Simulation summary

Crystal	Symmetry	System	Method	Remark	Calculated Eg (direct) [eV]
Ga3As2Sb	Imm2	(010) surface, 18.5 Å film	revPBE	-	0.740
MgCdAsCl(11-20)	P3m1, no. 156	slab thickness = 8.8 Å	PBEsol+D3	doubtful: the cells may differ in a second way, such as a distortion that only some of them made, so their differences needn't come from the stated change	0.373